| formula | space group | system | theory | remark | result |
|---|---|---|---|---|---|
| InGa2Sn | P4/mmm | - | PBEsol | - | DOS within ~0.2 eV of E_F 0.448 states/eV per atom; elastic stiffness coefficient c11 70.75 GPa; elastic stiffness coefficient c12 37.13 GPa; elastic stiffness coefficient c13 47.04 GPa; elastic stiffness coefficient c33 73.91 GPa; elastic stiffness coefficient c44 5.12 GPa |
| WRu₄Al₃ | I4/mmm | ε_[100] = -0.75%, uniaxial | r²SCAN | - | DOS within ~0.2 eV of E_F 0.295 states/eV per atom; longitudinal stress in uniaxial tension (+) or compression (−) -2.666 GPa |
| NiGa₂Al₆ | P-62m | - | r²SCAN+SOC | - | DOS within ~0.2 eV of E_F 0.203 states/eV per atom |
| Ga₃AlN₂Sb₂ | R3m | - | HSE06 | - | DOS within ~0.2 eV of E_F 0.257 states/eV per atom |
| HfTaSi | Ima2 | on the lattice of HfZrSi | BEEF-vdW | - | DOS within ~0.2 eV of E_F 0.602 states/eV per atom |
| CuNiSn₄ | P4/mmm | - | HSE06 | - | DOS within ~0.2 eV of E_F 0.339 states/eV per atom |
| hexagonal palladium monotelluride | - | - | r²SCAN | - | DOS within ~0.2 eV of E_F 0.517 states/eV per atom; average band velocity magnitude at E_F 5.781 10⁵ m/s |
| LaYInZn | F-43m | - | MS2 | - | DOS within ~0.2 eV of E_F 0.830 states/eV per atom; average band velocity magnitude at E_F 2.820 10⁵ m/s |
| WV2B6 | P6/mmm | - | rev-vdW-DF2 | - | DOS within ~0.2 eV of E_F 0.440 states/eV per atom |
| CaLaSi₂ | Cmcm | in the unit cell of BaLaSi₂ | HISS | - | DOS within ~0.2 eV of E_F 0.471 states/eV per atom |
| ScAgCd2 | Fm-3m | - | LDA | - | DOS within ~0.2 eV of E_F 0.417 states/eV per atom; average band velocity magnitude at E_F 5.769 10⁵ m/s; isotropic shear modulus μ (Hill approximation) 31.37 GPa; E_Hill 85.08 GPa; elastic stiffness coefficient c11 109.7 GPa; elastic stiffness coefficient c12 93.02 GPa |
| B₄N₂PAs | P3m1 | under 3 GPa | r²SCAN | - | DOS within ~0.2 eV of E_F 0.049 states/eV per atom |
| AuBi | Cmcm | - | PBEsol | - | DOS within ~0.2 eV of E_F 0.449 states/eV per atom; average band velocity magnitude at E_F 7.963 10⁵ m/s; isotropic shear modulus μ (Hill approximation) 8.72 GPa; E_Hill 24.87 GPa; Hill-averaged Poisson ratio 0.426; longitudinal sound velocity v_l (polycrystalline) 2.258 km/s |
| La₂NiAg | P4/mmm | - | vdW-DF-cx | - | DOS within ~0.2 eV of E_F 1.145 states/eV per atom; average band velocity magnitude at E_F 3.534 10⁵ m/s |
| TiPtRu₂ | P4/mmm | - | SOGGA | - | DOS within ~0.2 eV of E_F 1.008 states/eV per atom; average band velocity magnitude at E_F 4.133 10⁵ m/s; isotropic shear modulus μ (Hill approximation) 151.2 GPa; E_Hill 385.7 GPa; elastic stiffness coefficient c11 420.8 GPa; elastic stiffness coefficient c12 218.0 GPa |
| In₄AsP₃ | Pm-3m | ε_[110] = -1%, uniaxial | LDA | - | DOS within ~0.2 eV of E_F 0.582 states/eV per atom |
| EuMnCoP2 | I-4m2 | - | PBEsol | - | DOS within ~0.2 eV of E_F 0.838 states/eV per atom; near-E_F spin polarization 43.82 %; largest atomic spin magnetic moment 6.648 μB |
| MgCu2Ga | P4/mmm | +1.2% shear strain between [100] and [001] | LDA | - | DOS within ~0.2 eV of E_F 0.276 states/eV per atom; average band velocity magnitude at E_F 10.72 10⁵ m/s |
| HfTi3N4 | Pmm2 | - | rSCAN | - | DOS within ~0.2 eV of E_F 0.333 states/eV per atom |
| MgCd₂HgTe₄ | P2/m | - | r²SCAN | - | DOS within ~0.2 eV of E_F 0.251 states/eV per atom |
| Ta2Cu | I4/mcm | - | MS-PBEl | - | DOS within ~0.2 eV of E_F 0.696 states/eV per atom |
| MgNi₄Sb | F-43m | - | r²SCAN | - | DOS within ~0.2 eV of E_F 0.839 states/eV per atom |
| V₅Sn | Cmmm | - | PBEsol | - | DOS within ~0.2 eV of E_F 0.933 states/eV per atom; isotropic shear modulus μ (Hill approximation) 74.37 GPa; E_Hill 196.3 GPa; Drude plasma energy ħω_p averaged over directions 3.183 eV; direction-averaged ρλ 12.65 10⁻¹⁶ Ω m²; Hill-averaged Poisson ratio 0.320 |
| Sc₂YN₃ | P-3m1 | - | LDA | - | DOS within ~0.2 eV of E_F 0.033 states/eV per atom |
| Mg₄IrCu | I422 | under 7.5 GPa | r²SCAN | - | DOS within ~0.2 eV of E_F 0.192 states/eV per atom |
| Mg₂Zr₂Hg | I4/mmm | - | LDA | - | DOS within ~0.2 eV of E_F 0.931 states/eV per atom |
| YZrSnC | P-3m1 | - | r²SCAN | - | DOS within ~0.2 eV of E_F 0.377 states/eV per atom |
| Hf₆TeSe₃ | Amm2 | in the unit cell of Ti₆TeSe₃ | rVV10 | - | DOS within ~0.2 eV of E_F 0.418 states/eV per atom |
| TiRuNiAl | F-43m | - | WC | doubtful: the average over energy may be far from the value at the Fermi level itself, and can even change the other way | DOS within ~0.2 eV of E_F 0.741 states/eV per atom |
| NiAg₃ | Pmmm | - | r²SCAN+rVV10 | - | DOS within ~0.2 eV of E_F 0.467 states/eV per atom; average band velocity magnitude at E_F 5.272 10⁵ m/s |
| SnNb₂GaSb₂ | P-4m2 | - | PBEsol | - | DOS within ~0.2 eV of E_F 0.386 states/eV per atom; isotropic shear modulus μ (Hill approximation) 86.99 GPa; E_Hill 212.7 GPa; elastic stiffness coefficient c11 209.2 GPa; elastic stiffness coefficient c12 100.0 GPa; elastic stiffness coefficient c13 66.68 GPa |
| Co3N | P-6m2 | - | v2-sregTM | - | DOS within ~0.2 eV of E_F 0.628 states/eV per atom; average band velocity magnitude at E_F 2.623 10⁵ m/s; near-E_F spin polarization -68.50 %; largest atomic spin magnetic moment 1.951 μB |